| Compound | Space group | Case | Method | Remark | Result |
|---|---|---|---|---|---|
| orthorhombic Ca3ZnO4 | #65 | free holes | HSE06 + SOC | - | peak relaxation-time-normalized power factor at 300 K 26 ×10¹⁰ W/(m K² s); peak relaxation-time-normalized power factor at 600 K 57 ×10¹⁰ W/(m K² s); peak relaxation-time-normalized power factor at 900 K 66 ×10¹⁰ W/(m K² s) |
| monoclinic ordered AuTe0.5S0.5 | #8 | free holes | r2SCAN + SOC | The undoped crystal's own electrons and holes change the coefficient by 10 μV/K or more up to 10²⁰ per cm³ at 300 K, up to 10²¹ at 600 K and up to 10²¹ at 900 K, and the second set's often at heavier doping and lower temperature too. Those values, of which some even have their sign reversed, hang on the overlap, and on giving electrons and holes the same relaxation time. r2SCAN can close a real gap. HSE06 gives these bands no gap | peak relaxation-time-normalized power factor at 300 K 5.8 ×10¹⁰ W/(m K² s); peak relaxation-time-normalized power factor at 600 K 16 ×10¹⁰ W/(m K² s); peak relaxation-time-normalized power factor at 900 K 23 ×10¹⁰ W/(m K² s) |
| tetragonal Sr5OS4 | #79 | free holes | r2SCAN + SOC | - | maximum S²σ/τ at 300 K for abs(S) ≥ 100 μV/K 11 ×10¹⁰ W/(m K² s) |
| tetragonal BiGaO2S | #99 | electrons in the conduction band | HSE06 + SOC | - | peak relaxation-time-normalized power factor at 300 K 3.1 ×10¹⁰ W/(m K² s); peak relaxation-time-normalized power factor at 600 K 9.4 ×10¹⁰ W/(m K² s); peak relaxation-time-normalized power factor at 900 K 18 ×10¹⁰ W/(m K² s) |
| MgNb2O4 | Pbcm | electrons | r2SCAN + SOC | - | peak relaxation-time-normalized power factor at 300 K 19 ×10¹⁰ W/(m K² s); peak relaxation-time-normalized power factor at 600 K 38 ×10¹⁰ W/(m K² s); peak relaxation-time-normalized power factor at 900 K 52 ×10¹⁰ W/(m K² s) |
| orthorhombic ordered Mg0.5Cd0.5Te | #26 | free holes | HSE06 + SOC | - | peak relaxation-time-normalized power factor at 300 K 6.2 ×10¹⁰ W/(m K² s); peak relaxation-time-normalized power factor at 600 K 17 ×10¹⁰ W/(m K² s); peak relaxation-time-normalized power factor at 900 K 29 ×10¹⁰ W/(m K² s) |
| orthorhombic Zn2AlO2N | #36 | free holes | HSE06 + SOC | - | peak relaxation-time-normalized power factor at 300 K 8.9 ×10¹⁰ W/(m K² s); peak relaxation-time-normalized power factor at 600 K 30 ×10¹⁰ W/(m K² s); peak relaxation-time-normalized power factor at 900 K 42 ×10¹⁰ W/(m K² s) |
| rhombohedral BaMg(CO3)2 | #167 | electrons in the conduction band | r2SCAN + SOC | - | peak relaxation-time-normalized power factor at 300 K 6.9 ×10¹⁰ W/(m K² s); peak relaxation-time-normalized power factor at 600 K 20 ×10¹⁰ W/(m K² s); peak relaxation-time-normalized power factor at 900 K 33 ×10¹⁰ W/(m K² s) |
| monoclinic MgMoO4 | #15 | free holes | HSE06 + SOC | - | peak relaxation-time-normalized power factor at 300 K 9.0 ×10¹⁰ W/(m K² s); peak relaxation-time-normalized power factor at 600 K 16 ×10¹⁰ W/(m K² s); peak relaxation-time-normalized power factor at 900 K 24 ×10¹⁰ W/(m K² s) |
| monoclinic Sc2O2(SeO3) | #14 | electrons in the conduction band | r2SCAN + SOC | - | peak relaxation-time-normalized power factor at 300 K 6.9 ×10¹⁰ W/(m K² s); peak relaxation-time-normalized power factor at 600 K 11 ×10¹⁰ W/(m K² s); peak relaxation-time-normalized power factor at 900 K 13 ×10¹⁰ W/(m K² s) |
| monoclinic YSc3S6 | #11 | electrons in the conduction band | r2SCAN + SOC | The undoped crystal's own electrons and holes change the coefficient by 10 μV/K or more up to 10¹⁸ per cm³ at 900 K, and the second set's often at heavier doping and lower temperature too. Those values hang on the gap, and on giving electrons and holes the same relaxation time. r2SCAN usually makes a gap too narrow. HSE06 gives these bands a gap of 1.55 eV | peak relaxation-time-normalized power factor at 300 K 4.7 ×10¹⁰ W/(m K² s); peak relaxation-time-normalized power factor at 600 K 10 ×10¹⁰ W/(m K² s); peak relaxation-time-normalized power factor at 900 K 14 ×10¹⁰ W/(m K² s) |
| stillwellite-type BaBAsO5 | - | electrons in the conduction band | HSE06 + SOC | - | peak relaxation-time-normalized power factor at 300 K 3.0 ×10¹⁰ W/(m K² s); peak relaxation-time-normalized power factor at 600 K 8.0 ×10¹⁰ W/(m K² s); peak relaxation-time-normalized power factor at 900 K 14 ×10¹⁰ W/(m K² s) |
| tetragonal Cs2MgH4 | #139 | electrons in the conduction band | HSE06 + SOC | - | maximum S²σ/τ at 300 K for abs(S) ≥ 100 μV/K 11 ×10¹⁰ W/(m K² s); maximum S²σ/τ at 600 K for abs(S) ≥ 100 μV/K 47 ×10¹⁰ W/(m K² s) |
| triclinic NaClO4·2H2O | #2 | electrons in the conduction band | r2SCAN + SOC | - | peak relaxation-time-normalized power factor at 300 K 3.2 ×10¹⁰ W/(m K² s); peak relaxation-time-normalized power factor at 600 K 8.8 ×10¹⁰ W/(m K² s); peak relaxation-time-normalized power factor at 900 K 16 ×10¹⁰ W/(m K² s) |
| SrTa2O3(PO4)2 | R-3m | electrons | HSE06 + SOC | - | maximum S²σ/τ at 300 K for abs(S) ≥ 100 μV/K 4.7 ×10¹⁰ W/(m K² s) |
| tetragonal K3ZnH5 | #140 | electrons in the conduction band | HSE06 + SOC | - | peak relaxation-time-normalized power factor at 300 K 12 ×10¹⁰ W/(m K² s); peak relaxation-time-normalized power factor at 600 K 33 ×10¹⁰ W/(m K² s); peak relaxation-time-normalized power factor at 900 K 58 ×10¹⁰ W/(m K² s) |
| triclinic Sr2BiV3O11 | #2 | free holes | HSE06 + SOC | The holes are so heavy that they may hop rather than move in bands, which the calculation assumes | peak relaxation-time-normalized power factor at 300 K 3.9 ×10¹⁰ W/(m K² s); peak relaxation-time-normalized power factor at 600 K 3.6 ×10¹⁰ W/(m K² s); peak relaxation-time-normalized power factor at 900 K 3.2 ×10¹⁰ W/(m K² s) |
| gamma-Mg2GeO4 | - | free holes | r2SCAN + SOC | - | peak relaxation-time-normalized power factor at 300 K 32 ×10¹⁰ W/(m K² s); peak relaxation-time-normalized power factor at 600 K 56 ×10¹⁰ W/(m K² s); peak relaxation-time-normalized power factor at 900 K 68 ×10¹⁰ W/(m K² s) |
| In2SnSe | I-42d | electrons | r2SCAN + SOC | The undoped crystal's own electrons and holes change the coefficient by 10 μV/K or more up to 10¹⁸ per cm³ at 300 K, up to 10¹⁸ at 600 K and up to 10¹⁹ at 900 K, and the second set's often at heavier doping and lower temperature too. Those values hang on the gap, and on giving electrons and holes the same relaxation time. r2SCAN can close a real gap | peak relaxation-time-normalized power factor at 300 K 0.44 ×10¹⁰ W/(m K² s); peak relaxation-time-normalized power factor at 600 K 1.7 ×10¹⁰ W/(m K² s); peak relaxation-time-normalized power factor at 900 K 4.6 ×10¹⁰ W/(m K² s) |
| tetragonal BeZnGe2As4 | #82 | free holes | HSE06 + SOC | - | peak relaxation-time-normalized power factor at 300 K 7.5 ×10¹⁰ W/(m K² s); peak relaxation-time-normalized power factor at 600 K 28 ×10¹⁰ W/(m K² s); peak relaxation-time-normalized power factor at 900 K 58 ×10¹⁰ W/(m K² s) |
| β-K2CO3 | C2/c | electrons | HSE06 + SOC | - | peak relaxation-time-normalized power factor at 300 K 3.2 ×10¹⁰ W/(m K² s); peak relaxation-time-normalized power factor at 600 K 9.0 ×10¹⁰ W/(m K² s); peak relaxation-time-normalized power factor at 900 K 16 ×10¹⁰ W/(m K² s) |
| beta-SrSi2 | - | electrons in the conduction band | r2SCAN + SOC | The undoped crystal's own electrons and holes change the coefficient by 10 μV/K or more up to 10²¹ per cm³ at 300 K, up to 10²¹ at 600 K and up to 10²¹ at 900 K, and the second set's often at heavier doping and lower temperature too. Those values hang on the overlap, and on giving electrons and holes the same relaxation time. r2SCAN can close a real gap. HSE06 gives these bands no gap | peak relaxation-time-normalized power factor at 300 K 0.29 ×10¹⁰ W/(m K² s); peak relaxation-time-normalized power factor at 600 K 0.32 ×10¹⁰ W/(m K² s); peak relaxation-time-normalized power factor at 900 K 0.43 ×10¹⁰ W/(m K² s) |
| trigonal Pd3P2S8 | #164 | free holes | r2SCAN + SOC | - | peak relaxation-time-normalized power factor at 300 K 5.7 ×10¹⁰ W/(m K² s); peak relaxation-time-normalized power factor at 600 K 13 ×10¹⁰ W/(m K² s); peak relaxation-time-normalized power factor at 900 K 18 ×10¹⁰ W/(m K² s) |
| monoclinic CdBeTe2 | #8 | free holes | r2SCAN + SOC | - | maximum S²σ/τ at 300 K for abs(S) ≥ 100 μV/K 3.3 ×10¹⁰ W/(m K² s); maximum S²σ/τ at 600 K for abs(S) ≥ 100 μV/K 16 ×10¹⁰ W/(m K² s) |